Q: What does hybrid DFT (HSE06) give for arsenopyrite-type RhP2 in P21/c?
A: The volume is 14.7 Å³/atom.

Task: estimate the DFT (PBEsol) result for the (10-10) surface of Pt2NiAl4 in R-3m (6.0 Å film).
Answer: density of states within about 0.2 eV of the Fermi level 0.428 states/eV per atom

Task: estimate the DFT (PBEsol) result for an Ag substitutional on Cu in NaTl₃Cu₄Te₂O₁₂ in C2/m (1 in 8) (remark: not the ground state).
Answer: largest spin moment on one atom 0.575 μB

Task: estimate the hybrid DFT (HSE06) result for the (110) surface of Mo3Cr4 in I4/mmm (6.3 Å film).
Answer: calculated band gap 0.00 eV

Task: estimate the DFT (PBEsol) result for the (11-20) surface of ZrNb2WN4 in P3m1 (5.9 Å film).
Answer: work function 3.87 eV

Q: What does hybrid DFT (HSE06) give for CaMnF₆ in C2/m?
A: The net magnetic moment is 0.38 μB/atom.

Q: What does DFT (PBEsol) give for an Au substitutional on Cu (next to 2 Al, 6 Cu, 2 Nb and 2 Ta) in TaNbCu₃Al₃ in P4mm (1 in 12)?
A: The density of states within about 0.4 eV of the Fermi level is 0.549 states/eV per atom.

Q: What does DFT (PBEsol) give for BaZrIr(100) in P4/nmm (14.0 Å film)?
A: The density of states within about 0.2 eV of the Fermi level is 1.085 states/eV per atom.

Task: estimate the DFT (r2SCAN) result for Ta₃Nb₅ in Im-3m.
Answer: bulk modulus 186 GPa

Q: What does MACE-MPA-0 (machine-learned potential) give for neutral Nb on the Ti site (site 2 of 2) in Ti₆NbMoC₄ in R3m (24-atom cell, from the pure elements)?
A: The formation energy is 0.29 eV.

Task: estimate the DFT (r2SCAN) result for Zn substituting for V in A15 V3Pd in Pm-3n (8.33% Zn).
Answer: lattice constant a 4.781 Å, mean distance from the doped site to its 14 nearest neighbours 2.778 Å and change in volume per atom 0.021 %

Task: estimate the DFT (r2SCAN) result for a La substitutional on Sc (next to 10 Cu and 8 Ni) in Sc₂Ni₅Cu₅ in Pmmm (1 in 4).
Answer: density of states within about 0.4 eV of the Fermi level 0.652 states/eV per atom

Task: estimate the DFT (PBEsol) result for a neutral vacancy on the O sublattice (site 4 of 4) in Eu₃GaO₆ in Cmc2₁ (40-atom cell).
Answer: net spin moment of the cell 74 μB and largest spin moment on one atom 6.188 μB

Q: What does DFT (r2SCAN) give for MoW₃Pt₈ in C2/m?
A: The density is 20.09 g/cm³, the mean distance to the nearest neighbour is 2.730 Å, the lattice constant a is 9.210 Å, the lattice constant b is 8.309 Å, the lattice constant c is 4.836 Å and the β of the conventional cell is 99.53 °.

Q: What does hybrid DFT (HSE06) give for Cs₂TlAs in P2₁/m?
A: The calculated band gap is 0.39 eV.

Q: What does DFT (r2SCAN) give for a F substitutional on O (site 4 of 5) in Li₂UMo₂O₁₀ in P-1 (5% F)?
A: The net spin moment of the cell is 1 μB and the largest spin moment on one atom is 0.385 μB.

Q: What does rev-vdW-DF2 give for a neutral vacancy on the Pd sublattice in SrPdAuGa₂ in Cmme (30-atom cell, from the pure elements) (remark: doubtful: it includes the strain energy of another functional's geometry)?
A: The formation energy is 1.21 eV.

Task: estimate the r2SCAN+D3(BJ)-ATM result for TaNbWSi₆(010) in Fmm2 (8.0 Å film) (remark: doubtful).
Answer: density of states within about 0.2 eV of the Fermi level 0.460 states/eV per atom

Task: estimate the optPBE-vdW result for Pd₂AuSn₄(10-11) in R-3m (7.5 Å film).
Answer: density of states within about 0.2 eV of the Fermi level 0.395 states/eV per atom

Task: estimate the DFT (LDA) result for Sc₃Zr(11-20) in P-6m2 (8.1 Å film).
Answer: density of states within about 0.2 eV of the Fermi level 1.872 states/eV per atom

Q: What does r2SCAN+SOC give for a Lu substitutional on La in LaCuO₃ in R-3c (1 in 8)?
A: The density of states within about 0.4 eV of the Fermi level is 0.254 states/eV per atom.

Task: estimate the SCAN result for HfTiAu₈Zn₆ in Cmmm (remark: doubtful: it includes the strain energy of another functional's geometry).
Answer: energy of mixing from TiAu4Zn3 and HfAu4Zn3 in the Cmmm structure -1.340 meV/atom

Task: estimate the vdW-DF3-opt1 result for neutral Hg on the Se site in Hg₄SSe₂Te in I-42m (32-atom cell).
Answer: calculated gap between filled and empty levels 0.000 eV

Task: estimate the DFT (PBEsol) result for SrScCuTe₃(110) in Cmcm (4.0 Å film).
Answer: ionization energy 4.68 eV